First-principles data

compound	space group	system	method	remark	result
t-phase Hf0.5Zr0.5O2 (P42/nmc) with 6.25% Sc (cation-site basis) and 1.56% compensating O vacancies (O-site basis)	-	zero pressure, one Hf15Zr15Sc2O63 SQS	HSE06 on r²SCAN+rVV10 geometries	not checked against measurements	theoretical band gap E_g (counting any defect levels) 5.67 eV
anatase TiO2:B (2 B replacing Ti, 1 O vacancy, 16-formula-unit cell)	-	lowest-energy configuration in the search, zero-stress geometry, symmetry P-1	DD-PBE0 on r²SCAN+rVV10 geometries	not checked against measurements	theoretical band gap E_g 3.86 eV
tetragonal P42/nmc phase of ZrO2 in which yttrium replaces 12.5% of the cations, filling consecutive cation planes normal to the polar phase's b axis one at a time, and 3.12% of the oxygen atoms are removed for charge balance	-	σ = 0, Zr28Y4O62 supercell	HSE06 on r²SCAN+rVV10 geometries	not checked against measurements	theoretical band gap E_g (counting any defect levels) 5.54 eV
t-phase ZrO2 (P42/nmc) with 6.25% Yb (cation-site basis) and 1.56% compensating O vacancies (O-site basis)	-	zero pressure, one Zr30Yb2O63 SQS	HSE06 on r²SCAN+rVV10 geometries	not checked against measurements; 4f levels left out	theoretical band gap E_g (counting any defect levels) 5.62 eV
perovskite-type BaTiO3	-	(001) film at +1% biaxial strain, space group Amm2	LDA	not checked against measurements	theoretical band gap E_g 2.09 eV
tetragonal barium hafnium oxide Ba3Hf2O7	I4/mmm, no. 139	-	r²SCAN+rVV10	this method missed its lab check	theoretical band gap E_g 4.16 eV
monoclinic (P21/c) Hf0.5Zr0.5O2 with Y on 12.5% of the cation sites, Ge on 6.25% of the cation sites and compensating vacancies on 3.12% of the O sites	-	stress-free, one quasi-random Hf13Zr13Y4Ge2O62 cell	r2SCAN	not checked against measurements	theoretical band gap E_g (counting any defect levels) 4.06 eV
(La, W) co-doped monoclinic ZrO2 (P21/c) with 6.25% La and 3.12% W on the cation sites	-	zero pressure, one Zr29La2WO64 SQS	PBEsol	not checked against measurements	theoretical band gap E_g (counting any defect levels) 2.58 eV